DFT results

When an O atom (bonded to 2 Ga and 1 Zn at 1.81 to 1.91 Å) in a-InGaZnO₄ cooled at a rate of 270 × 10¹² K/s (quenched structure 3, no defects) is calculated with LAK on r²SCAN geometries (remark: such values missed their lab check; a learned potential made the glass), the oxygen-17 quadrupolar coupling C_Q is 4.38 MHz. We ran LAK on r²SCAN geometries on an O atom (bonded to 2 In and 2 Ga at 1.83 to 2.57 Å) in non-crystalline In–Ga–Zn oxide with [In]:[Ga]:[Zn] = 3:2:1 (quenched structure 2, no defects) (remark: such values missed their lab check; a learned potential made the glass; the sign means little, as η is near 1) and found that its oxygen-17 quadrupolar coupling C_Q is -2.67 MHz.